DFT results

- B2 C2 Dy1(001) surface (P4/mbm): DFT-PBEsol E_vac − EF 3.2 eV
- As1 C2 Ti3(0001) surface (P6_3/mmc): DFT (r2SCAN) E_vac − EF 5.0 eV
- Be2 Ni3 Si1(10-12) surface (P-3m1), no spin: r2SCAN+rVV10 E_vac − EF 5.2 eV
- Co5Al6 (Immm), (101) surface: DFT (r2SCAN) E_vac − EF 4.2 eV
- B6 Cr2 V3(111) surface (Cmmm), no spin: DFT (r2SCAN) E_vac − EF 4.8 eV
- Li2MgIn8 (P4/mmm), (113) surface: DFT (r2SCAN) E_vac − EF 4.0 eV
- Pt3 Si4(10-1) surface (C2/m): DFT (r2SCAN) E_vac − EF 4.9 eV
- Th3In2C (Cmmm), (101) surface: DFT (r2SCAN) E_vac − EF 3.3 eV